[GGA-PBEsol] NiSi2 (nickel silicide) in I4/mmm, Al at the Ni position (AlNi), under -0.75% of biaxial strain in the (001) plane, 1 in 8: substitution energy = 3.11 eV
[HSE] IrPt3Ni3 in R-3, (0001) surface, 8.6 Å film (remark: doubtful: it includes the strain energy of another functional's geometry): surface energy = 1.48 J/m2
[r²SCAN] Fe-Co-Pt compound FeCo2Pt, (100)-oriented film, about 7 Å thick: calculated band gap = 0.00 eV
[rev-vdW-DF2] Y2Co3Ge (yttrium cobalt germanide) in R-3m, Zr at the Y position (ZrY), 1 in 8: density of states within about 0.4 eV of the Fermi level = 1.061 states/eV per atom
[r²SCAN] Cu6MnWSe8 in P-4m2, neutral Se interstitial, 32-atom cell: net spin moment of the cell = 6 μB, largest spin moment on one atom = 3.856 μB
[r²SCAN] ZrAuCu4 in F-43m: lattice constant a = 6.923 Å, density = 10.86 g/cm³, mean distance to the nearest neighbour = 2.584 Å, mean distance from Cu to its 6 nearest neighbours = 2.448 Å
[HSE] Mo-Ru compound MoRu3 in P6_3/mmc: density of states within about 0.4 eV of the Fermi level = 0.783 states/eV per atom, shear modulus (Hill average) = 191.4 GPa, Young's modulus (Hill average) = 484.0 GPa, elastic constant C11 = 584.1 GPa, elastic constant C12 = 228.6 GPa, elastic constant C13 = 198.6 GPa
[HISS+SOC] HgZn4STe4 in R3m, (11-20) surface, 8.5 Å film (remark: doubtful: it includes the strain energy of another functional's geometry): surface energy = 0.19 J/m2
[r²SCAN] Mg3Si2 (magnesium silicide) in P4/mbm, Ge at the Si position (GeSi), 1 in 16: density of states within about 0.4 eV of the Fermi level = 0.263 states/eV per atom
[r²SCAN] W-Mo-Ru-Pt compound WMoRuPt in Pmmm: density of states within about 0.4 eV of the Fermi level = 0.566 states/eV per atom
[GGA-PBEsol] Sr4Mg3Zn2 in C2/m: lowest optical phonon at the zone centre (negative if imaginary) = 51.77 cm⁻¹
[GGA-PBEsol] Pt-Ag-Bi compound PtAgBi6 in R-3, Au at the Ag position (AuAg), 1 in 4: substitution energy = -0.47 eV